First-principles data

## Yb2Ge2O7 (space group Fd-3m), (110) surface, ending in half a plane of YbGe over 2 O
r²SCAN results
height of occupied surface states above the valence-band maximum (VBM): 0.62 eV
azimuthally averaged tensile surface stress: -0.8 N/m

## CuNiTe2 (space group P-4m2)
r²SCAN+rVV10 results
E_exf per unit area: 30.3 meV/Å^2
exfoliation energy E_exf: 108 meV atom⁻¹
single-layer electronic density of states at the Fermi energy: 0.78 per eV per atom
work function W of the 2D sheet: 4.92 eV
geometric thickness of one layer (without vdW radii): 3.57 Å

## (001) AgO4SrV surface (space group P2_1/m), outermost layer O, subsurface Ag and V, from the bulk band edges
HSE results
E_vac − E_VBM: 7.50 eV

## Ti2VAl3 (space group Cmmm), (001) surface, ending in Ti2V over 3 Al
r²SCAN results
work function φ: 4.33 eV